DFT results

formula, space group, case, method, remark, Hall carrier concentration n_H at 295 K (from the magnitude of the mean R_H) [×10²² cm⁻³], Hall-effect mobility at 295 K per nm of carrier mean free path [cm²/(V s)]
Al3Zr4, P6/mmm, r2SCAN-optimized geometry, PBEsol + Boltzmann transport with a constant mean free path, the same calculation in r2SCAN missed its lab check; may not be converged, 1.75, 2.21
GaPdHf, P-62c, r2SCAN-optimized geometry, LAK + Boltzmann transport with a constant mean free path, the same calculation in r2SCAN missed its lab check; so anisotropic that a polycrystal's value can lie far from the mean, 0.960, 1.62
NbNiSi, Pnma, "r2SCAN structure, axes b < a < c", PBEsol + Boltzmann transport with a constant mean free path, the same calculation in r2SCAN missed its lab check, 4.22, 0.837
GaPdLu, Pnma, "relaxed using the r2SCAN functional, b the shortest axis and c the longest", r2SCAN + SOC + Boltzmann transport with a constant mean free path, the same calculation in r2SCAN missed its lab check; may not be converged; so anisotropic that a polycrystal's value can lie far from the mean, 38.0, 0.117